Q: What does PBEsol give for the orthorhombic Si3Sn (100) surface [Pmn2_1, orthorhombic] (10.1 Å film, hydrogen-capped)?
A: The computed minimum vertical band gap is 0.909 eV.